Computed values

compound & symmetry & case & theory & density of electronic states g(E) within roughly 0.4 eV on either side of the Fermi level [states/eV per atom] \\
\hline
In5Bi & R-3m & neutral In vacancy (8-fold site), 24-atom cell & vdW-DF-cx & 0.455 \\